Calculated properties

## underdense amorphous InGaZnO4 of density 5.53 g/cm³, O atom (bonded to 1 In and 2 Zn; 2.49 Å from the defect) at interstitial H (charge -1; as H on metal; nearest metals Zn at 1.6 Å, In at 2.0 Å, Zn at 3.2 Å, Zn at 3.3 Å and In at 3.7 Å)
r2SCAN results
remark: not checked against measurements; a learned potential made the glass; usually not the lowest form at this charge; without the cell's charged background, about 0.2 eV higher per unit of positive charge; with the core hole its sign may differ
initial-state O 1s core-level shift (CLS) from the mean O binding energy in the defect-free film: -0.68 eV
initial-state ΔBE(O 1s) vs. the same atom without the defect: -0.55 eV

## amorphous form of Ga2O3, O atom (bonded to 3 Ga; 2.65 Å from the defect) (the 3rd highest in shift of 3 such) at an O vacancy holding two H (charge +2; as one H on metal and a hydroxyl; the missing O was bonded to 3 Ga; nearest metals Ga at 1.8 Å, Ga at 1.9 Å, Ga at 2.4 Å, Ga at 3.1 Å and Ga at 3.5 Å)
r2SCAN results
remark: not checked against measurements; a learned potential made the glass; without the cell's charged background, about 0.2 eV higher per unit of positive charge; with the core hole its sign may differ
initial-state O 1s core-level shift (CLS) from the mean O binding energy in the defect-free film: -0.45 eV
initial-state ΔBE(O 1s) vs. the same atom without the defect: 0.00 eV